Compound	Space group	Case	Functional	Remark	Result
BCr2	-	(010)-cut slab, t ≈ 7 Å, outermost Cr atoms replaced with Mo	MS0	doubtful	density of states within about 0.2 eV of the Fermi level 0.619 states/eV per atom; spin polarisation near the Fermi level 19.28 %; largest spin moment on one atom 1.903 μB
Mo5V4	C2/m	(110)-oriented surface, 14.9 Å thick	HSE06	-	density of states within about 0.2 eV of the Fermi level 0.618 states/eV per atom
Nb3Rh	Fm-3m	(110) surface, 6.8 Å film	r2SCAN+SOC	-	density of states within about 0.2 eV of the Fermi level 1.042 states/eV per atom
LaIr2GeSi	I4mm	(100) surface, 4.1 Å film	HSE06	-	density of states within about 0.2 eV of the Fermi level 0.431 states/eV per atom
SrCaNiZn	R3m	-	MS0	-	density of states within about 0.2 eV of the Fermi level 0.617 states/eV per atom
CoNi2Te2	Ibam	(010) surface, 10.4 Å film	LDA	-	density of states within about 0.2 eV of the Fermi level 0.786 states/eV per atom
Pt4Ru5	I4/mmm	-	HISS	-	density of states within about 0.2 eV of the Fermi level 0.475 states/eV per atom
Ti3W4	R-3m	-	WC	-	density of states within about 0.2 eV of the Fermi level 1.137 states/eV per atom